DFT results

According to PBEsol, a neutral Sc vacancy (12-fold site) in Sc3CoIn2 (P4/mmm) (24-atom cell, from the pure elements) (remark: doubtful) has an E_form of 1.63 eV.
According to HSE06, L21 TaCo2Ga(110) (6.2-Å-thick slab) has a N(E) within ~0.2 eV of EF of 0.415 states/eV per atom and a degree of spin polarisation around EF of 26.32 %.
According to LDA, a (010) film of BaMgF4 (~7 Å thick) has an ionization potential (IP) of 8.59 eV.
According to optB88-vdW, a (11-20) film of MgSc2Au4In (≈12-Å-thick layer, film plane {110} in the underlying cubic frame, outermost In exchanged for Sn) has a N(E) within ~0.2 eV of EF of 0.545 states/eV per atom.
According to vdW-DF-cx, Cu3Sn (#194) has a N(E) within ~0.4 eV of EF of 0.258 states/eV per atom.
According to r2SCAN, the (100) surface of AgCu9 (Cmmm) (7.3 Å film) (remark: doubtful: the k-mesh, or the interpolation on it, may be too coarse) has a N(E) within ~0.2 eV of EF of 0.292 states/eV per atom.
At the PBEsol+DMFT level, Zr3Co2Au (#123) shows a max. long-lived d moment (PM state) of 0.448 Bohr magnetons and a largest unscreened (instantaneous) d-shell local moment of 1.489 Bohr magnetons.
According to SevenNet-l3i5+D3(BJ) (machine-learned potential), MgZn5STe5 (#6) has a compression modulus of 51 GPa.
According to LDA, Ge replacing Sb (GeSb) (site 3 of 3) in Ga2AlAsSb2 (#3) (substituted fraction x = 1/8) (remark: doubtful: it includes the strain energy of another functional's geometry) has a substitutional energy of 0.43 eV.
At the PBEsol level, ordered Mg0.2Cd0.8Te (#160) shows a lowest zone-centre optic mode frequency (negative when imaginary) of 20.41 cm^-1.
According to PBEsol, La3P2(11-20) (#166) (4.1-Å-thick slab) has a WF of 2.33 eV.
According to WC, ScPtSn (#189) has an enthalpy of formation of -1.05 eV/atom.
According to HSEsol, Sc5Co(100) (#12) (15.2-Å-thick slab) has a calculated band gap of 0.00 eV.
At the HSE06 level, HfGeSe(100) (#129) (7.4-Å-thick slab) shows an ionization potential (IP) of 4.60 eV.
At the PET-MAD-S 1.6 (machine-learned potential) level, Ti substituting for Sc (site 1 of 3) in Sc3In3AlN7 (R3m) (1 in 9) shows a substitutional energy of 0.43 eV.
According to r²SCAN+SOC, S replacing C (SC) in LuB2C (#55) (substituted fraction x = 1/8) has a N(E) within ~0.4 eV of EF of 0.186 states/eV per atom.
According to WC, the (010) surface of Cs2Al2P2S (C2/m) (7.9 Å film) (remark: doubtful: it includes the strain energy of another functional's geometry) has an E_surf of 0.44 J/m^2.
According to r2SCAN, vanadium replacing Ti in a sheet of TiBr2 (25% V substitution) (remark: doubtful: the cells may be in different spin or electronic states, so their differences needn't come from the stated change) has an ionization potential (IP) of 4.29 eV.
According to PET-OMat-S (machine-learned potential), Fe2Ni7(0001) (#162) (12.0-Å-thick slab) has an E_surf of 1.86 J/m^2.
According to r2SCAN, a neutral K-on-Rb antisite in Rb2KNbO4 (I-42m) (40-atom cell) has an average outward displacement of the defect's nearest neighbors of -0.108 Å and a max. displacement of host atoms of 0.116 Å.
According to r2SCAN, Ti4TaCo5(101) (#123) (11.4-Å-thick slab) has a calculated band gap of 0.00 eV.
At the PBEsol level, InAl2P2Sb (#156) shows a N(E) within ~0.4 eV of EF of 0.168 states/eV per atom.
At the M06-SX level, Ti4CN3 (#65) shows a N(E) within ~0.4 eV of EF of 0.260 states/eV per atom.
At the HSEsol level, Y2H2ClI3 (P3m1) shows a calculated largest eigenvalue gap in the neighborhood of the Fermi level of 3.882 eV and a calculated energy of the lowest unoccupied state relative to the highest occupied state of 3.882 eV.